When CsMnPuCl6 [P312] is calculated with r²SCAN+U+rVV10, the sizes of spin moments (with spin-orbit coupling, Mn) is 4.49 μB, the sizes of spin moments (with spin-orbit coupling, Pu) is 4.54 μB and the net spin moment (with spin-orbit coupling) is 0.14 μB per formula unit.

When Ni$_4$Pt$_4$Rh [I4/mmm] is calculated with r²SCAN, the formation energy is -0.07 eV per atom.